Calculated properties

| Formula | Space group | Case | Theory | Remark | Result |
|---|---|---|---|---|---|
| ordered YSc1.5Al0.5N3 | P3m1 | neutral antisite Y on the Sc sublattice (site 3 of 3), 36-atom supercell, elemental reference states | SevenNet-0 (machine-learned potential) | - | E_f 0.54 eV |
| Ti6BGaSi | P-6 | - | DFT (r2SCAN) | - | ΔE_f -0.60 eV/atom |
| Sc3InN4 | Pm-3m | - | MS2 | - | V/N 11.8 Å3/atom |
| ordered In0.5Ga0.5P0.5As0.5 | R3m | Cd substitutional on Ga, substitution level 1/7 | DFT-PBEsol | - | unit cell dimension a 4.062 Å; lattice parameter c 20.34 Å; average bond length at the dopant site (4 nearest neighbors) 2.579 Å; ΔV/V (per-atom volumes) 0.693 % |
| ordered Ge1.5Si1.5N4 | R3 | neutral Ge vacancy defect, 28-atom supercell, elemental reference states | DFT (r2SCAN) | doubtful: it includes the strain energy of another functional's geometry | E_f 8.09 eV |
| (11-20) Y2PtPdBi2 surface | R3m | 4.7 Å thick film | DFT-PBE | - | electron affinity 2.94 eV |
| ordered Hf0.75Zr0.25S1.25Se0.75 | Pm | Cl substitutional on S (site 3 of 5), substitution level 1/10 | DFT-PBE | - | computed largest spacing between adjacent energy levels near the Fermi level 0.534 eV; computed electronic gap between occupied and empty levels 0.000 eV |
| thenardite (anhydrous sodium sulfate) | Fddd | (001) surface plane, 12.5 Å thick film | DFT (LDA) | doubtful: it includes the strain energy of another functional's geometry | surface energy per unit area 0.49 J/m2 |
| ordered AlP0.25As0.75 | Cm | neutral antisite P on the As sublattice (site 2 of 4), 32-atom supercell | HSE06@PBE | - | computed electronic gap between occupied and empty levels 2.009 eV |
| WMoGe2Si2 | C2/m | (100) surface, 16.0 Å film | DFT (r2SCAN) | - | computed energy band gap 0.00 eV |
| ordered GaTe0.5Se0.5 | P3m1 | - | PBE+D3(BJ) | - | ΔE_f -0.42 eV/atom |
| ReSSe | P-3m1 | sheet, 2 layers | PBE+D3(BJ) | - | D(E) averaged from about 0.2 eV below to about 0.2 eV above E_F 0.625 states/eV per atom |